Simulation summary

* Sc4CSeS2 (I4/mmm, No. 139): PET-OMat-S (machine-learned potential) shear modulus (VRH average) 64.34 GPa, E_VRH 158.7 GPa, elastic tensor component C11 230.7 GPa, elastic tensor component C12 35.83 GPa, elastic tensor component C13 38.02 GPa, elastic tensor component C33 209.0 GPa
* KAs2 (C2/m, No. 12): LDA (remark: doubtful: the gap is so narrow that the bands may be inverted) electron effective mass m* 0.15 mₑ
* RuGaF6 (R-3, No. 148): rev-vdW-DF2+U largest on-site spin moment 0.853 μ_B
* YB6 (Pm-3m), Sb substituting for Y, 1 in 8: r2SCAN a 4.104 Å, ⟨d⟩ from the doped site to its 24 NNs 3.026 Å, relative change in mean atomic volume 1.078 %
* Hf5Se6Te4, Sb dopant on a Te site (Sb_Te) (site 3 of 4) in a sheet, 1 out of 8: LDA calculated electronic gap between occupied and empty levels 0.000 eV
* K2SrSnBr6 (R3, No. 146), neutral native K interstitial (K_i), supercell size: 30 atoms: PBEsol cell spin magnetic moment 1 μ_B, largest on-site spin moment 0.208 μ_B
* Y4Pd2Ag (R-3m, No. 166), Cd dopant on a Pd site (Cd_Pd), 1 out of 8: HSE06 DOS near E_F (about ±0.4 eV) 0.630 states/eV per atom
* NiAgCu2 (P4/mmm, No. 123), Au dopant on a Ni site (Au_Ni), 1 out of 8: AM05 DOS near E_F (about ±0.4 eV) 0.635 states/eV per atom